Simulation summary

Calculations on the gas-phase dissociative electron attachment e⁻ + SnCp → Sn⁻ + Cp with ωB97M-V//ωB97X-D3(BJ) (remark: not checked against measurements) yield a thermochemical threshold Eth(0 K) of 1.21 eV.
Calculations on SiCl3CH3* decomposition to CH3* + SiCl3* on an Si-terminated IrSi(011) slab with axes labelled so that b < a < c with RPBE//rev-vdW-DF2 (remark: only an estimate, as no saddle converged) yield a saddle-point energy with respect to the gaseous reactant of 1.91 eV.